Computed values

The (110) surface of Ca2In2Bi3 (C2/m) (8.7 Å film) was studied in EV93, where its computed band gap equals 0.0 eV.